Simulation summary

When In on the Mn site (InMn) in wolframite-type MoMnO₄ (sublattice concentration 1/4) is calculated with DFT (PBEsol) (remark: not the ground state), the ΔE_sub is 0.45 eV.